r²SCAN gives Pb4S3 (No. 166) an elastic constant C33 of 68.08 GPa, an elastic constant C44 of 17.74 GPa, a Voigt-Reuss-Hill Poisson ratio ν_VRH of 0.354, a polycrystalline longitudinal sound velocity of 2.851 km s⁻¹, a polycrystalline transverse sound velocity of 1.354 km s⁻¹ and a Debye temperature (elastic) of 150.4 K.
SCAN0 predicts that NaTbO2 (R-3m) has a theoretical band-gap energy of 5.29 eV.
r²SCAN gives Lu3RuGa2Zn3 (P-62m) a formation enthalpy of -0.47 eV per atom.
optB86b-vdW predicts that C3NTi3V (No. 160) has an electronic density of states near the Fermi level (within about 0.2 eV) of 0.350 states/eV per atom.
r²SCAN gives BCCr4 (No. 97) ((001)-plane biaxial strain: -0.8%) a V/N of 8.9 Å³ per atom.
WC predicts that Cd2La5Sn (No. 140) ((001)-plane biaxial strain: -3.6%, cell clamped out of plane) has an electronic density of states near the Fermi level (within about 0.4 eV) of 1.298 states/eV per atom.
rVV10 predicts that S3SeZr2 (No. 42) (at 12 GPa) has a distance from Se to its farthest first-shell neighbor of 2.364 Å and a volume change of -9.772 %.
r²SCAN+rVV10 predicts that Nb4Se10W (No. 160) ((0001)-plane biaxial strain: -1.5%) has an out-of-plane strain ε⊥ for the (0001) orientation of 0.686 %.
r²SCAN+D3(BJ) predicts that Ag6Au (No. 166) (at 10 GPa) has an electronic density of states near the Fermi level (within about 0.2 eV) of 0.256 states/eV per atom.
HSE06+D3(BJ) predicts that Bi2CuNaO2S2 (No. 115) has an absorption edge at α = 10 μm⁻¹ of 3.074 eV, a reflectivity at 589 nm of 26.72 %, a real part of the complex refractive index at 589 nm of 3.131, a 589 nm extinction coefficient of 0.157, a real part of the complex refractive index at 193 nm of 2.224 and a 193 nm extinction coefficient of 2.139.
EAM (force field) predicts that Cu5AgNi2 (I4/mmm) has an elastic constant C44 of 47.83 GPa, a Voigt-Reuss-Hill Poisson ratio ν_VRH of 0.364, a polycrystalline longitudinal sound velocity of 4.235 km s⁻¹, a polycrystalline transverse sound velocity of 1.955 km s⁻¹ and a Debye temperature (elastic) of 282.7 K.
PET-MAD-S 1.6 (machine-learned potential) gives BiMgPSr2 (No. 123) (remark: without LO-TO splitting) a top zone-centre optical mode of 490 cm^-1.